According to r2SCAN with half a core hole, an O atom (neighbours Ga at 1.85 Å (which has 5 O), In at 2.08 Å (4 O), In at 2.10 Å (6 O); 3.79 Å from the defect) at an O vacancy (charge 0; the missing O was bonded to 3 In and 1 Ga; nearest metals In at 1.9 Å, In at 2.0 Å, In at 2.5 Å, Ga at 2.5 Å and Ga at 2.9 Å) in am-InGaZnO$_{4}$ (spectrum broadened by 1 eV, photon energies calibrated using the experimental ZnO peak) (remark: not checked against measurements; a learned potential made the glass) has an O K-edge absorption cross section at the 1st of 3 peaks of 1.33 Mb, a cross section at the 2nd of 3 maxima in the O K-edge NEXAFS of 0.70 Mb and a peak absorption cross section σ$_{peak}$ at the oxygen K edge (3rd peak out of 3) of 0.63 Mb.